{"compound": "Ga4Al4P7Sb", "space_group": "Pm", "method": "GFN1-xTB (tight binding)", "wavenumber of the lowest-lying optical phonon at the Brillouin zone centre (negative if imaginary) [cm⁻¹]": 34.67}
{"compound": "Sr2TiRuO6", "space_group": "I4/m", "method": "r²SCAN", "remark": "doubtful: it includes the strain energy of another functional's geometry", "E_f [eV per atom]": -2.79}